Relaxed structures from a DFT study of La in place of Hf at the 180° domain wall on (010) in polar orthorhombic (Pca21) HfO2

They can include metastable forms and reference structures, such as a clean host or a free molecule. Learned potentials proposed many of the starting structures, and made any amorphous part.

The defect with the wall at one place (Hf55LaO112, charge -1), relaxed in r2SCAN+rVV10:
168
Lattice="5.013 5.2835 0 -5.013 5.2835 0 0.0002 0.0002 35.412" pbc="T T T"
O -1.284 1.381 0.258
O -3.79 6.537 0.258
O 1.222 6.538 0.258
O -1.284 6.665 0.258
Hf 0.01 2.82 1.181
Hf -2.496 5.099 1.182
Hf 2.517 5.099 1.181
Hf 0.01 8.104 1.182
O -3.138 3.317 2.163
O 1.875 3.317 2.162
O -0.631 4.603 2.162
O -0.631 9.886 2.163
O -0.614 1.962 2.927
O -3.121 5.958 2.928
O 1.892 5.958 2.927
O -0.615 7.245 2.927
Hf 0.043 0.174 3.884
Hf 0.043 5.458 3.884
Hf -2.463 7.746 3.884
Hf 2.55 7.746 3.884
O -1.214 3.874 4.856
O -3.72 4.047 4.856
O 1.293 4.046 4.856
O -1.214 9.157 4.856
O 1.295 1.405 5.268
O -1.211 6.516 5.268
O 3.802 6.516 5.268
O 1.296 6.688 5.268
Hf 0.047 2.817 6.231
Hf -2.46 5.104 6.231
Hf 2.553 5.104 6.231
Hf 0.047 8.1 6.231
O -3.114 3.317 7.197
O 1.899 3.317 7.197
O -0.608 4.604 7.197
O -0.608 9.887 7.196
O -0.617 1.963 7.962
O -3.123 5.959 7.962
O 1.89 5.959 7.962
O -0.617 7.246 7.962
Hf 0.027 0.18 8.933
Hf 0.027 5.463 8.933
Hf -2.479 7.742 8.934
Hf 2.534 7.742 8.933
O 1.244 3.9 9.867
O -1.262 4.023 9.867
O 3.751 4.023 9.866
O 1.244 9.183 9.866
O 1.274 1.378 10.31
O -1.232 6.544 10.31
O 3.781 6.545 10.31
O 1.275 6.661 10.31
Hf -0.012 2.822 11.261
Hf -2.519 5.1 11.261
Hf 2.495 5.1 11.261
Hf -0.012 8.105 11.261
O -1.874 3.317 12.216
O 3.139 3.316 12.215
O 0.634 4.606 12.217
O 0.632 9.89 12.215
O 0.63 1.96 12.979
O -1.876 5.964 12.978
O 3.139 5.964 12.978
O 0.632 7.242 12.978
Hf -0.026 0.173 13.963
Hf -0.027 5.457 13.964
Hf -2.533 7.75 13.963
Hf 2.481 7.747 13.963
O 1.225 3.869 14.92
O -1.282 4.054 14.916
O 3.73 4.053 14.912
O 1.226 9.152 14.91
O -1.266 1.409 15.321
O -3.771 6.513 15.315
O 1.242 6.507 15.315
O -1.266 6.695 15.317
Hf -0.019 2.812 16.314
Hf -2.532 5.109 16.316
Hf 2.49 5.107 16.319
Hf -0.02 8.101 16.314
O -1.847 3.331 17.269
O 0.666 4.583 17.286
O -1.847 8.61 17.272
O 0.642 9.889 17.253
O 0.667 1.943 18.002
O -1.826 5.982 18
O 3.182 5.962 18.014
O 0.688 7.21 17.981
Hf 0.008 0.157 19.033
Hf -0.003 5.468 19.006
Hf 2.521 7.744 19.008
Hf -2.521 7.757 19.017
O 1.263 9.149 19.84
O 1.248 3.888 19.981
O -1.251 4.048 19.954
O 3.748 4.034 19.982
O -3.738 6.532 20.342
O -1.247 1.396 20.398
O 1.251 6.547 20.368
O -1.252 6.704 20.363
Hf -2.467 5.115 21.35
Hf -0.018 2.843 21.379
Hf 2.46 5.116 21.376
Hf 0.005 8.111 21.351
O -4.273 4.59 22.073
O 0.588 4.686 22.294
O -1.832 3.356 22.381
O 3.252 3.447 22.444
O 0.758 2.107 23.036
O -1.899 5.991 23.111
O 2.899 6.06 23.076
O 0.55 7.357 23.174
La -0.032 0.068 24.027
Hf -0.034 5.465 24.101
Hf -2.522 7.765 24.146
Hf 2.453 7.762 24.139
O 1.186 3.911 25.073
O -1.291 4.069 25.106
O 3.635 3.927 25.266
O 1.279 9.037 25.295
O 1.191 6.475 25.5
O -1.268 6.64 25.51
O 1.287 1.356 25.634
O -1.365 1.467 25.579
Hf -0.035 2.816 26.477
Hf -2.543 5.109 26.512
Hf 2.441 5.115 26.511
Hf -0.067 8.046 26.535
O 0.649 4.585 27.508
O 0.635 9.877 27.526
O 3.156 3.347 27.591
O -1.829 3.373 27.553
O -1.859 5.986 28.241
O 3.128 5.977 28.249
O 0.654 7.216 28.25
O 0.606 1.962 28.266
Hf -0.063 0.173 29.199
Hf -0.052 5.448 29.211
Hf -2.577 7.746 29.221
Hf 2.468 7.757 29.204
O 1.206 3.872 30.217
O -1.294 4.061 30.225
O 3.717 4.062 30.233
O 1.212 9.146 30.212
O -1.322 1.42 30.617
O -3.83 6.501 30.623
O 1.187 6.506 30.616
O -1.316 6.693 30.612
Hf -0.058 2.812 31.568
Hf -2.566 5.107 31.566
Hf 2.45 5.112 31.566
Hf -0.056 8.097 31.56
O -1.9 3.322 32.559
O 3.11 3.32 32.558
O 0.607 4.595 32.56
O 0.608 9.876 32.56
O 0.608 1.962 33.32
O -1.899 5.955 33.319
O 3.117 5.956 33.32
O 0.609 7.246 33.318
Hf -0.034 0.178 34.267
Hf -0.035 5.464 34.266
Hf -2.541 7.741 34.266
Hf 2.471 7.74 34.267
O -1.253 3.902 35.226
O -3.76 4.016 35.227
O 1.253 4.017 35.226
O -1.253 9.186 35.226

The defect with the wall at one place (Hf55LaO112, charge -1), relaxed in r2SCAN+rVV10:
168
Lattice="5.013 5.2835 0 -5.013 5.2835 0 0.0002 0.0002 35.412" pbc="T T T"
O -1.213 1.376 0.201
O -3.719 6.543 0.201
O 1.294 6.543 0.201
O -1.213 6.66 0.201
Hf 0.074 2.821 1.153
Hf -2.433 5.099 1.153
Hf 2.58 5.099 1.153
Hf 0.074 8.104 1.153
O -3.077 3.315 2.106
O 1.936 3.315 2.108
O -0.572 4.604 2.109
O -0.57 9.889 2.106
O -0.568 1.959 2.871
O -3.078 5.962 2.869
O 1.937 5.963 2.87
O -0.57 7.241 2.869
Hf 0.088 0.172 3.855
Hf 0.089 5.456 3.856
Hf -2.419 7.746 3.855
Hf 2.594 7.749 3.855
O -1.163 3.868 4.811
O -3.668 4.052 4.803
O 1.344 4.052 4.808
O -1.164 9.151 4.801
O 1.328 1.408 5.213
O -1.18 6.506 5.206
O 3.833 6.512 5.206
O 1.328 6.694 5.208
Hf 0.081 2.811 6.205
Hf -2.428 5.106 6.21
Hf 2.594 5.108 6.207
Hf 0.082 8.1 6.205
O -0.58 9.888 7.144
O -3.104 3.325 7.163
O 1.909 3.33 7.16
O -0.604 4.582 7.177
O -0.604 1.942 7.893
O -3.12 5.961 7.905
O 1.887 5.981 7.891
O -0.626 7.209 7.872
Hf 0.055 0.155 8.924
Hf 0.065 5.467 8.898
Hf -2.459 7.743 8.899
Hf 2.583 7.756 8.909
O -1.201 9.148 9.731
O 1.313 4.046 9.844
O -1.186 3.887 9.872
O -3.686 4.033 9.873
O 3.8 6.53 10.232
O 1.309 1.395 10.29
O -1.188 6.546 10.259
O 1.314 6.702 10.254
Hf 2.529 5.113 11.241
Hf 0.057 8.11 11.242
Hf 0.081 2.842 11.27
Hf -2.398 5.115 11.267
O 4.336 4.589 11.964
O -0.525 4.685 12.184
O -3.189 3.446 12.334
O 1.894 3.354 12.271
O -0.696 2.106 12.927
O 1.962 5.99 13.003
O -2.836 6.058 12.969
O -0.488 7.356 13.065
La -4.918 5.35 13.919
Hf 0.096 5.464 13.992
Hf -2.391 7.762 14.031
Hf 2.583 7.763 14.037
O -1.124 3.91 14.964
O 1.353 4.068 14.997
O -3.573 3.926 15.157
O -1.217 9.036 15.186
O -1.129 6.474 15.392
O 1.33 6.639 15.401
O -1.225 1.355 15.525
O -3.585 6.751 15.47
Hf 0.097 2.815 16.368
Hf -2.379 5.114 16.402
Hf 2.605 5.109 16.403
Hf 0.13 8.045 16.427
O 1.89 3.373 17.444
O -0.588 4.584 17.399
O -0.574 9.876 17.418
O -3.095 3.347 17.482
O -3.066 5.976 18.14
O 1.92 5.986 18.131
O -0.593 7.214 18.14
O -0.545 1.961 18.156
Hf 0.125 0.172 19.089
Hf 0.113 5.447 19.102
Hf 2.639 7.745 19.112
Hf -2.406 7.756 19.095
O -1.144 3.871 20.108
O -3.655 4.061 20.124
O 1.356 4.06 20.116
O -1.15 9.145 20.103
O -1.121 1.217 20.514
O -1.125 6.505 20.507
O -3.629 6.703 20.508
O 1.378 6.692 20.503
Hf 0.12 2.811 21.459
Hf -2.388 5.111 21.457
Hf 2.628 5.106 21.457
Hf 0.118 8.096 21.451
O -3.048 3.319 22.449
O 1.962 3.321 22.45
O -0.545 4.594 22.451
O -0.546 9.875 22.451
O -0.546 1.962 23.211
O -3.055 5.955 23.211
O 1.96 5.954 23.21
O -0.547 7.245 23.209
Hf 0.096 0.177 24.159
Hf 0.097 5.462 24.157
Hf -2.409 7.739 24.159
Hf 2.603 7.74 24.157
O -3.698 3.901 25.117
O 1.315 3.901 25.117
O -1.191 4.016 25.117
O -1.192 9.299 25.118
O -1.161 1.253 25.561
O -1.161 6.537 25.561
O -3.667 6.664 25.561
O 1.345 6.664 25.56
Hf 0.051 2.819 26.484
Hf -2.455 5.098 26.485
Hf 2.558 5.098 26.485
Hf 0.052 8.103 26.485
O -1.813 3.316 27.465
O -4.32 4.602 27.466
O 0.693 4.602 27.466
O -1.813 8.599 27.466
O 0.676 1.961 28.23
O -1.83 5.957 28.23
O 3.182 5.957 28.231
O 0.676 7.244 28.23
Hf 0.018 0.173 29.187
Hf 0.018 5.457 29.187
Hf -2.488 7.745 29.187
Hf 2.525 7.745 29.187
O 1.276 3.873 30.16
O -1.231 4.045 30.16
O 3.782 4.045 30.16
O 1.276 9.156 30.16
O -1.234 1.404 30.571
O -3.74 6.515 30.571
O 1.273 6.515 30.571
O -1.234 6.687 30.571
Hf 0.015 2.816 31.534
Hf -2.491 5.103 31.535
Hf 2.522 5.103 31.535
Hf 0.015 8.099 31.534
O -1.837 3.316 32.5
O -4.344 4.603 32.5
O 0.67 4.603 32.5
O -1.837 8.6 32.5
O 0.678 1.962 33.266
O -1.828 5.958 33.265
O 3.185 5.958 33.266
O 0.679 7.245 33.266
Hf 0.035 0.179 34.237
Hf 0.035 5.462 34.237
Hf -2.472 7.741 34.237
Hf 2.541 7.741 34.237
O -1.182 3.898 35.17
O -3.689 4.022 35.169
O 1.324 4.022 35.17
O -1.182 9.182 35.17

The defect with the wall at one place (Hf55LaO112, charge -1), relaxed in r2SCAN+rVV10:
168
Lattice="5.013 5.2835 0 -5.013 5.2835 0 0.0002 0.0002 35.412" pbc="T T T"
O -1.27 1.378 0.232
O -3.776 6.539 0.232
O 1.237 6.538 0.232
O -1.27 6.662 0.232
Hf 0.023 2.82 1.169
Hf -2.484 5.097 1.169
Hf 2.529 5.097 1.169
Hf 0.023 8.103 1.169
O -3.124 3.313 2.136
O 1.889 3.314 2.136
O -0.617 4.604 2.136
O -0.617 9.887 2.136
O -0.607 1.958 2.901
O -3.113 5.959 2.901
O 1.9 5.959 2.901
O -0.606 7.242 2.901
Hf 0.052 0.172 3.871
Hf 0.052 5.456 3.871
Hf -2.454 7.745 3.871
Hf 2.559 7.745 3.871
O -1.2 3.872 4.83
O -3.706 4.046 4.83
O 1.307 4.046 4.83
O -1.2 9.155 4.83
O 1.301 1.403 5.241
O -1.206 6.515 5.241
O 3.807 6.516 5.242
O 1.3 6.686 5.241
Hf 0.056 2.817 6.218
Hf -2.45 5.102 6.219
Hf 2.563 5.102 6.218
Hf 0.057 8.1 6.218
O -3.102 3.313 7.169
O 1.909 3.314 7.171
O -0.597 4.605 7.17
O -0.596 9.889 7.169
O -0.611 1.96 7.938
O -3.118 5.959 7.936
O 1.896 5.959 7.935
O -0.611 7.243 7.936
Hf 0.034 0.178 8.921
Hf 0.034 5.462 8.922
Hf -2.472 7.743 8.921
Hf 2.541 7.74 8.92
O 1.249 3.899 9.844
O -1.258 4.024 9.841
O 3.754 4.024 9.836
O 1.25 9.18 9.835
O 1.279 1.377 10.283
O -1.228 6.544 10.284
O 3.786 6.545 10.288
O 1.28 6.657 10.282
Hf -0.005 2.82 11.247
Hf -2.516 5.1 11.249
Hf -0.004 8.109 11.247
Hf 2.505 5.097 11.252
O -1.87 3.311 12.182
O 0.642 4.6 12.198
O -1.87 8.591 12.185
O 0.621 9.905 12.168
O 0.653 7.225 12.939
O 0.632 1.959 12.96
O 3.149 5.944 12.971
O -1.858 5.964 12.957
Hf -0.009 5.471 13.942
Hf 2.514 7.741 13.944
Hf 0.001 0.16 13.968
Hf -2.527 7.752 13.953
O 1.263 9.157 14.767
O 1.246 3.894 14.908
O -1.253 4.039 14.883
O 3.746 4.025 14.91
O -1.25 1.391 15.336
O -3.741 6.537 15.282
O 1.248 6.551 15.307
O -1.254 6.698 15.301
Hf -0.019 2.842 16.31
Hf -2.469 5.111 16.281
Hf 2.459 5.115 16.307
Hf 0.003 8.11 16.282
O -4.277 4.589 17.003
O 0.585 4.685 17.224
O -1.835 3.354 17.312
O 3.249 3.445 17.374
O 0.754 2.107 17.97
O -1.903 5.988 18.044
O 2.895 6.057 18.01
O 0.546 7.357 18.107
La -0.033 0.066 18.959
Hf -0.037 5.463 19.032
Hf -2.523 7.763 19.077
Hf 2.452 7.76 19.071
O 1.184 3.909 20.005
O -1.292 4.068 20.037
O 3.634 3.926 20.198
O 1.279 9.036 20.227
O 1.19 6.473 20.432
O -1.269 6.638 20.441
O -1.367 1.466 20.511
O -3.727 6.637 20.565
Hf -0.035 2.814 21.409
Hf -2.544 5.108 21.444
Hf 2.441 5.114 21.443
Hf -0.068 8.044 21.467
O 0.653 4.581 22.443
O 3.161 3.349 22.526
O -1.825 3.374 22.487
O 0.639 9.873 22.461
O 0.609 1.959 23.195
O -1.856 5.986 23.169
O 3.13 5.977 23.179
O 0.657 7.212 23.179
Hf -0.065 0.17 24.13
Hf -0.053 5.445 24.141
Hf 2.467 7.756 24.135
Hf -2.578 7.745 24.152
O 1.207 3.864 25.156
O -1.294 4.065 25.164
O 3.718 4.066 25.173
O 1.213 9.138 25.151
O -1.322 1.427 25.545
O 1.186 6.496 25.544
O -1.317 6.7 25.54
O -3.831 6.491 25.55
Hf -0.055 2.806 26.503
Hf -2.563 5.109 26.501
Hf 2.453 5.115 26.502
Hf -0.053 8.091 26.495
O -1.868 3.338 27.518
O 3.143 3.336 27.517
O 0.639 4.575 27.518
O 0.64 9.856 27.518
O 0.629 1.942 28.232
O -1.877 5.972 28.231
O 3.139 5.973 28.232
O 0.631 7.225 28.229
Hf -0.052 0.168 29.2
Hf -0.054 5.452 29.199
Hf -2.56 7.748 29.199
Hf 2.452 7.747 29.2
O 1.209 3.863 30.195
O -1.298 4.052 30.195
O 3.716 4.052 30.195
O 1.209 9.146 30.196
O -1.31 1.41 30.594
O -3.817 6.505 30.594
O 1.196 6.505 30.593
O -1.31 6.694 30.593
Hf -0.053 2.811 31.552
Hf -2.559 5.105 31.553
Hf 2.453 5.105 31.553
Hf -0.053 8.095 31.553
O -1.896 3.319 32.533
O 3.116 3.319 32.533
O 0.61 4.597 32.533
O 0.61 9.88 32.533
O 0.619 1.961 33.294
O -1.887 5.956 33.294
O 3.125 5.956 33.294
O 0.619 7.244 33.294
Hf -0.024 0.178 34.255
Hf -0.024 5.461 34.255
Hf -2.53 7.739 34.255
Hf 2.483 7.739 34.255
O -1.239 3.899 35.2
O -3.746 4.018 35.2
O 1.267 4.018 35.2
O -1.239 9.182 35.2

The defect with the wall at one place (Hf55LaO112, charge -1), relaxed in r2SCAN+rVV10:
168
Lattice="5.013 5.2835 0 -5.013 5.2835 0 0.0002 0.0002 35.412" pbc="T T T"
O -1.266 1.378 0.232
O -3.773 6.539 0.232
O 1.24 6.539 0.232
O -1.266 6.662 0.232
Hf 0.026 2.82 1.169
Hf -2.48 5.098 1.169
Hf 2.533 5.098 1.169
Hf 0.026 8.103 1.169
O -3.122 3.315 2.138
O 1.891 3.315 2.138
O -0.616 4.603 2.138
O -0.616 9.886 2.138
O -0.603 1.957 2.899
O -3.109 5.961 2.899
O 1.904 5.961 2.899
O -0.603 7.241 2.899
Hf 0.06 0.171 3.871
Hf 0.06 5.455 3.871
Hf -2.447 7.747 3.871
Hf 2.566 7.747 3.871
O -1.192 3.866 4.837
O -3.698 4.052 4.838
O 1.315 4.052 4.837
O -1.192 9.15 4.838
O 1.308 1.411 5.238
O -1.199 6.508 5.238
O 3.814 6.507 5.238
O 1.307 6.694 5.238
Hf 0.061 2.813 6.223
Hf -2.445 5.106 6.223
Hf 2.568 5.106 6.223
Hf 0.062 8.095 6.224
O -3.123 3.33 7.196
O 1.888 3.331 7.197
O -0.616 4.589 7.194
O -0.618 9.87 7.197
O -0.624 1.941 7.917
O -3.13 5.98 7.916
O 1.885 5.979 7.917
O -0.622 7.224 7.918
Hf 0.062 0.17 8.921
Hf 0.064 5.45 8.924
Hf -2.443 7.751 8.924
Hf 2.568 7.751 8.924
O -1.178 3.864 9.871
O -3.691 4.056 9.866
O 1.327 4.053 9.878
O -1.181 9.148 9.882
O 1.309 1.41 10.275
O -1.196 6.51 10.276
O 3.817 6.51 10.279
O 1.309 6.685 10.275
Hf 0.067 2.813 11.277
Hf -2.436 5.101 11.272
Hf 2.583 5.099 11.275
Hf 0.077 8.101 11.275
O -3.061 3.288 12.172
O 1.912 3.318 12.217
O -0.585 4.603 12.219
O -0.584 9.883 12.231
O -0.594 1.948 12.986
O -3.108 5.961 12.97
O 1.895 5.954 12.985
O -0.607 7.235 12.974
Hf 0.054 0.164 14.006
Hf 0.036 5.467 13.972
Hf -2.472 7.749 13.969
Hf 2.558 7.731 13.955
O 1.276 9.155 14.757
O 1.258 3.915 14.905
O -1.245 4.019 14.885
O 3.754 4.001 14.906
O 1.291 1.404 15.312
O -1.227 6.559 15.33
O 1.279 6.673 15.339
O 3.786 6.541 15.369
Hf -0.011 2.842 16.309
Hf -2.466 5.091 16.292
Hf 2.46 5.108 16.313
Hf 0.001 8.112 16.278
O -4.327 4.631 16.952
O 0.55 4.7 17.206
O -1.874 3.334 17.297
O 3.213 3.427 17.358
O 0.711 2.131 18.004
O 2.853 6.03 18.043
O -1.942 5.971 18.066
O 0.518 7.382 18.122
La -0.035 0.064 18.955
Hf -0.042 5.469 19.034
Hf -2.536 7.762 19.082
Hf 2.445 7.753 19.08
O 1.184 3.92 20.008
O -1.292 4.062 20.033
O 3.632 3.922 20.193
O 1.278 9.041 20.228
O 1.185 6.48 20.438
O -1.273 6.635 20.445
O -1.366 1.46 20.516
O 1.282 1.356 20.569
Hf -0.037 2.816 21.409
Hf -2.544 5.109 21.444
Hf 2.441 5.114 21.442
Hf -0.07 8.046 21.467
O 0.65 4.583 22.442
O -1.829 3.374 22.485
O 3.157 3.35 22.523
O 0.635 9.876 22.46
O 0.605 1.962 23.197
O -1.86 5.987 23.171
O 3.126 5.977 23.181
O 0.652 7.216 23.181
Hf -0.066 0.172 24.13
Hf -0.054 5.447 24.142
Hf 2.465 7.758 24.136
Hf -2.579 7.746 24.152
O 1.206 3.866 25.157
O -1.295 4.066 25.164
O 3.717 4.067 25.172
O 1.212 9.141 25.151
O -1.323 1.428 25.546
O 1.186 6.497 25.544
O -1.318 6.701 25.541
O -3.832 6.493 25.551
Hf -0.055 2.808 26.504
Hf -2.563 5.11 26.501
Hf 2.453 5.116 26.502
Hf -0.053 8.092 26.496
O -1.868 3.34 27.518
O 3.143 3.338 27.517
O 0.639 4.577 27.518
O 0.64 9.858 27.518
O 0.63 1.943 28.232
O -1.876 5.973 28.231
O 3.139 5.974 28.232
O 0.631 7.227 28.229
Hf -0.052 0.169 29.2
Hf -0.053 5.454 29.199
Hf -2.559 7.749 29.199
Hf 2.453 7.748 29.2
O 1.21 3.865 30.195
O -1.296 4.053 30.195
O 3.717 4.053 30.195
O 1.21 9.148 30.196
O -1.309 1.411 30.594
O -3.816 6.506 30.594
O 1.197 6.506 30.593
O -1.309 6.695 30.593
Hf -0.051 2.812 31.553
Hf -2.558 5.106 31.553
Hf 2.455 5.106 31.553
Hf -0.052 8.095 31.553
O -1.894 3.32 32.533
O 3.118 3.32 32.533
O 0.612 4.598 32.533
O 0.612 9.881 32.533
O 0.622 1.962 33.294
O -1.885 5.957 33.294
O 3.128 5.956 33.294
O 0.622 7.245 33.294
Hf -0.021 0.178 34.255
Hf -0.021 5.462 34.255
Hf -2.527 7.74 34.255
Hf 2.486 7.739 34.255
O -1.236 3.899 35.201
O -3.742 4.019 35.201
O 1.271 4.019 35.201
O -1.236 9.183 35.201

The defect with the wall at one place (Hf55LaO112, charge -1), relaxed in r2SCAN+rVV10:
168
Lattice="5.013 5.2835 0 -5.013 5.2835 0 0.0002 0.0002 35.412" pbc="T T T"
O -1.215 1.379 0.228
O -3.721 6.541 0.228
O 1.292 6.54 0.228
O -1.215 6.662 0.227
Hf 0.075 2.82 1.165
Hf -2.431 5.099 1.165
Hf 2.582 5.099 1.165
Hf 0.075 8.104 1.165
O -3.076 3.317 2.134
O 1.937 3.317 2.134
O -0.569 4.603 2.134
O -0.569 9.887 2.134
O -0.56 1.96 2.896
O -3.066 5.961 2.896
O 1.947 5.961 2.896
O -0.56 7.243 2.896
Hf 0.1 0.173 3.867
Hf 0.1 5.457 3.867
Hf -2.407 7.747 3.867
Hf 2.606 7.748 3.867
O -1.155 3.868 4.833
O -3.661 4.053 4.833
O 1.351 4.053 4.834
O -1.155 9.151 4.833
O -1.162 1.225 5.233
O -1.162 6.508 5.233
O -3.668 6.697 5.233
O 1.344 6.697 5.233
Hf 0.095 2.813 6.219
Hf -2.412 5.108 6.219
Hf 2.602 5.109 6.219
Hf 0.095 8.096 6.218
O -3.095 3.334 7.192
O 1.918 3.335 7.194
O -0.59 4.586 7.195
O -0.588 9.871 7.192
O -0.595 1.942 7.912
O -3.105 5.981 7.91
O 1.91 5.981 7.91
O -0.597 7.224 7.91
Hf 0.089 0.168 8.917
Hf 0.09 5.452 8.918
Hf -2.418 7.75 8.917
Hf 2.595 7.754 8.918
O -1.158 3.861 9.881
O -3.662 4.061 9.873
O 1.349 4.061 9.877
O -1.159 9.144 9.871
O 1.333 1.414 10.272
O -1.176 6.501 10.265
O 3.838 6.507 10.265
O 1.332 6.7 10.267
Hf 0.088 2.811 11.272
Hf -2.421 5.108 11.276
Hf 2.601 5.109 11.273
Hf 0.088 8.101 11.271
O -3.098 3.326 12.23
O 1.917 3.329 12.225
O -0.598 4.582 12.243
O -0.575 9.888 12.211
O -0.622 7.209 12.936
O -0.6 1.941 12.958
O -3.115 5.962 12.97
O 1.892 5.983 12.955
Hf 0.062 0.156 13.99
Hf 0.071 5.469 13.962
Hf -2.453 7.743 13.965
Hf 2.588 7.756 13.973
O -1.196 9.151 14.796
O -1.181 3.889 14.933
O -3.679 4.029 14.937
O 1.318 4.042 14.899
O 3.808 6.537 15.3
O -1.179 6.551 15.326
O 1.322 6.7 15.321
O -3.695 6.67 15.358
Hf 0.091 2.841 16.332
Hf -2.382 5.112 16.327
Hf 2.538 5.105 16.298
Hf 0.066 8.114 16.308
O 4.355 4.601 17.022
O -0.497 4.69 17.23
O 1.927 3.336 17.303
O -3.172 3.448 17.397
O -0.668 2.117 18.007
O -2.782 6.055 18.047
O 1.962 5.972 18.065
O -0.463 7.376 18.148
La -4.869 5.345 18.972
Hf 0.064 5.474 19.057
Hf 2.577 7.712 19.091
Hf -2.395 7.781 19.097
O 1.285 3.93 20
O -1.192 4.041 20.026
O 1.405 9.031 20.235
O -1.256 9.196 20.183
O -1.151 6.53 20.48
O 1.307 6.566 20.464
O -1.229 1.354 20.564
O -3.586 6.734 20.554
Hf 0.059 2.819 21.404
Hf 2.552 5.109 21.444
Hf -2.436 5.093 21.451
Hf 0.043 8.042 21.466
O -4.305 4.605 22.441
O 0.725 4.595 22.43
O -1.75 3.361 22.479
O -1.778 8.624 22.508
O 0.683 1.964 23.196
O -1.789 5.973 23.191
O 3.19 5.962 23.206
O 0.722 7.228 23.201
Hf 0.018 0.172 24.128
Hf 0.032 5.447 24.143
Hf -2.494 7.743 24.149
Hf 2.549 7.752 24.143
O 1.294 9.146 25.145
O 1.289 3.869 25.151
O -1.211 4.06 25.161
O 3.801 4.06 25.167
O -3.748 6.497 25.549
O -1.234 6.697 25.545
O -1.237 1.423 25.551
O 1.271 6.501 25.55
Hf 0.027 2.809 26.501
Hf -2.482 5.11 26.497
Hf 2.535 5.113 26.499
Hf 0.028 8.093 26.492
O -1.793 3.338 27.514
O -4.298 4.577 27.514
O 0.715 4.578 27.514
O -1.795 8.62 27.513
O 0.701 1.943 28.231
O -1.806 5.972 28.23
O 3.21 5.973 28.231
O 0.701 7.228 28.23
Hf 0.019 0.168 29.197
Hf 0.017 5.454 29.195
Hf -2.488 7.749 29.197
Hf 2.523 7.749 29.196
O 1.278 3.865 30.191
O -1.229 4.053 30.191
O 3.784 4.053 30.191
O 1.278 9.148 30.192
O -1.242 1.411 30.591
O -3.749 6.507 30.591
O 1.264 6.507 30.591
O -1.242 6.694 30.591
Hf 0.013 2.813 31.548
Hf -2.493 5.105 31.549
Hf 2.519 5.105 31.549
Hf 0.013 8.096 31.549
O -1.834 3.32 32.529
O -4.34 4.599 32.529
O 0.673 4.599 32.529
O -1.834 8.603 32.529
O 0.678 1.962 33.29
O -1.828 5.957 33.291
O 3.185 5.957 33.291
O 0.679 7.245 33.291
Hf 0.034 0.179 34.25
Hf 0.034 5.462 34.25
Hf -2.473 7.741 34.251
Hf 2.54 7.741 34.25
O -1.184 3.901 35.197
O -3.691 4.019 35.197
O 1.322 4.019 35.197
O -1.184 9.184 35.197
